DFT results

compound; system; functional; remark; result
(223)[1-10] symmetric tilt CSL boundary (Σ = 17) in B1-phase MgO; -; r2SCAN meta-GGA; not checked against measurements; "grain-boundary energy, γ_GB 2.396 J/m2; grain-boundary free volume per unit area 0.49 Å"
the Σ9 (114)[1-10] symmetric tilt grain boundary in bcc Mo; -; RPBE; the same calculation in r2SCAN missed its lab check; grain-boundary energy, γ_GB 1.856 J/m2
Σ7 (321)[-111] symmetric tilt grain boundary in CsCl-type NiAl; -; r2SCAN meta-GGA; not checked against measurements; "grain-boundary energy, γ_GB 1.102 J/m2; grain-boundary free volume per unit area 0.23 Å"
Σ53 (950)[001] symmetric tilt grain boundary in fcc Al; -; r2SCAN meta-GGA; this method missed its lab check; "grain-boundary energy γ_GB 0.676 J/m2; interface excess volume per area 0.49 Å"
Σ7 (321)[-111] symmetric tilt grain boundary in L12 Al3Sc; -; DFT (PBEsol); not checked against measurements; grain-boundary energy, γ_GB 1.104 J/m2
Σ3 (110) twist grain boundary in bcc W; -; RPBE; the same calculation in r2SCAN missed its lab check; grain-boundary energy, γ_GB 0.760 J/m2
Σ11 (332)[1-10] symmetric tilt grain boundary in rock-salt ZrN; -; RPBE; "not checked against measurements; a lower structure may exist"; grain-boundary energy, γ_GB 1.805 J/m2
Σ5 (210)[001] symmetric tilt grain boundary in diamond-cubic Si; -; DFT (PBEsol); not checked against measurements; grain-boundary energy, γ_GB 0.338 J/m2
Σ9(221) symmetric [1-10] tilt boundary in face-centered cubic copper; -; r2SCAN meta-GGA; this method missed its lab check; "grain-boundary energy γ_GB 0.876 J/m2; interface excess volume per area 0.25 Å"
(43-74) twin boundary in hcp Ru; -; DFT (PBEsol); "the same calculation in r2SCAN missed its lab check; a lower structure may exist; may depend on the cell's size"; grain-boundary energy, γ_GB 2.134 J/m2
the asymmetric 60° grain boundary (-3 3 -4)/(0 3 -1) in θ-CuAl2; -; DFT (PBEsol); "not checked against measurements; sensitive to the k-points"; grain-boundary energy γ_GB 0.31 J/m2
the Σ19 (32-50)[0001] symmetric tilt grain boundary in hcp Hf; -; r2SCAN meta-GGA; "this method missed its lab check; may depend on the cell's size"; "grain-boundary energy γ_GB 0.624 J/m2; interface excess volume per area 0.04 Å"
Σ43 (335)[1-10] symmetric tilt grain boundary in bcc Ta; -; RPBE; "the same calculation in r2SCAN missed its lab check; a lower structure may exist; may depend on the cell's size"; grain-boundary energy, γ_GB 0.888 J/m2
Σ29 (520)[001] symmetric tilt grain boundary in fluorite NiSi2; -; r2SCAN meta-GGA; "not checked against measurements; a lower structure may exist"; "grain-boundary energy γ_GB 1.045 J/m2; interface excess volume per area 0.40 Å"
Σ29 (423)[11-2] symmetric tilt grain boundary in fluorite CoSi2; -; r2SCAN meta-GGA; not checked against measurements; "grain-boundary energy γ_GB 1.323 J/m2; interface excess volume per area 0.23 Å"
asymmetric 77° (-7 1 5)/(0 1 -2) boundary in a C54-type TiSi₂ bicrystal; a < b < c setting; r2SCAN meta-GGA; not checked against measurements; grain-boundary energy γ_GB 1.56 J/m2
Σ7 (21-30) twin boundary in WC-type TaN; -; RPBE; "not checked against measurements; a lower structure may exist"; grain-boundary energy, γ_GB 1.571 J/m2
(21-32) twin boundary in hcp Os; -; DFT (PBEsol); the same calculation in r2SCAN missed its lab check; grain-boundary energy, γ_GB 2.683 J/m2
asymmetric 52.2° grain boundary (5 -11 3)/(-5 -9 7) (Σ31) in CsCl-type RhAl; -; DFT (PBEsol); "not checked against measurements; may depend on the cell's size"; grain-boundary energy γ_GB 1.65 J/m2
(30-31) twin in WC-type MoP; -; DFT (PBEsol); not checked against measurements; grain-boundary energy, γ_GB 1.492 J/m2
70.5° [110] (0 0 1)/(-2 2 1) asymmetric tilt grain boundary in CsCl-type RuAl; -; r2SCAN meta-GGA; not checked against measurements; grain-boundary energy γ_GB 1.27 J/m2
TiN (B1) Σ3(22-1)/(001)[1-10] ATGB; -; RPBE; not checked against measurements; grain-boundary energy, γ_GB 1.938 J/m2
the Σ3 (11-1)/(-1-15)[1-10] asymmetric tilt grain boundary in rock-salt HfN; -; DFT (PBEsol); not checked against measurements; grain-boundary energy, γ_GB 2.043 J/m2
the asymmetric 80° grain boundary (5 1 2)/(1 -1 -10) in Os2Al3-type Ru2Al3; -; RPBE; not checked against measurements; grain-boundary energy γ_GB 1.48 J/m2
(31-44) twinning boundary in the WC-type phase of WC; -; DFT (PBEsol); not checked against measurements; grain-boundary energy, γ_GB 3.931 J/m2
CSL Σ3 asymmetric tilt grain boundary (55-7)/(-1-13), common axis [1-10], in fcc rhodium; -; RPBE; the same calculation in r2SCAN missed its lab check; grain-boundary energy, γ_GB 1.116 J/m2
CSL Σ3 asymmetric tilt grain boundary (77-5)/(-1 -1 11), common axis [1-10], in fcc silver; -; r2SCAN meta-GGA; "this method missed its lab check; may depend on the cell's size"; "grain-boundary energy, γ_GB 0.372 J/m2; grain-boundary free volume per unit area 0.20 Å"
25.9° [111] asymmetric tilt grain boundary (-9 16 -7)/(-1 1 0) in fcc Ir; -; r2SCAN meta-GGA; not checked against measurements; grain-boundary energy γ_GB 1.97 J/m2
Σ3 (112)[1-10] symmetric tilt grain boundary in CsCl-type IrAl; -; RPBE; not checked against measurements; grain-boundary energy, γ_GB 0.490 J/m2
Σ17 (530)[001] symmetric tilt grain boundary in bcc Nb; -; r2SCAN meta-GGA; this method missed its lab check; "grain-boundary energy γ_GB 1.072 J/m2; interface excess volume per area 0.19 Å"
(-112) twin domain boundary in β-Ga₂O₃; -; DFT (PBEsol); not checked against measurements; grain-boundary energy, γ_GB 0.606 J/m2
(-201) twin grain boundary in monoclinic HfO₂; -; DFT (PBEsol); not checked against measurements; grain-boundary energy, γ_GB 1.520 J/m2